Calculated properties

With harmonic transition-state theory on optB88-vdW//rev-vdW-DF2, we obtain for O<sub>3</sub>* → O<sub>2</sub>* + O* on Ru(0001) precovered with 2.9 PF<sub>3</sub>/nm² (cell cross-section 1.02 nm^2) (remark: the same calculation in rev-vdW-DF2 missed its lab check on clean surfaces' barriers; no saddle was found on the path) a log10 of the reaction probability per collision from the gas (300 °C, if the layer doesn't block it) of -0.4.
With harmonic transition-state theory on RPBE//rev-vdW-DF2, we obtain for the reaction Ir(MeCp)(cod)* → Ir(MeCp)* + cod* on Ir(211) precovered with 7.7 NH per nm² (1.82 nm² cell, cod: 1,5-cyclooctadiene) (remark: DFT didn't follow the whole path; may be too fast, as any rise to the separated fragments isn't counted) a log10 of the reaction probability per collision from the gas (300 °C, if the layer doesn't block it) of -27.4.
Calculations on the splitting of surface-bound HCHO into surface-bound CH<sub>2</sub> and O on the rhodium (111) surface already carrying 1.9 ethylcyclopentadienyl ligands per square nanometer (cell cross-section 1.57 nm^2) with harmonic transition-state theory on r2SCAN+rVV10//rev-vdW-DF2 (remark: the same calculation in rev-vdW-DF2 missed its lab check on clean surfaces' barriers; any barrier to entering the layer is left out; the slab's lower magnetic state isn't used) yield a log10 of the reaction probability per collision from the gas (300 °C, if the layer doesn't block it) of -2.9.
With harmonic transition-state theory on rev-vdW-DF2, we obtain for the elementary step CH<sub>3</sub>CH<sub>2</sub>I* → C<sub>2</sub>H<sub>5</sub>* + I* on O-covered Mo(110) with 10.7 preadsorbed O atoms per nm² (cell cross-section 1.12 nm^2) (remark: this method missed its lab check on clean surfaces' barriers; the layer has a lower arrangement that the search missed; the barrier may be too high, as the path starts above the reactants' lowest state; the layer rearranges into a higher form than its reference, and a lower one may exist; any barrier to entering the layer is left out) a log10 of the reaction probability per collision from the gas (300 °C, if the layer doesn't block it) of -0.6.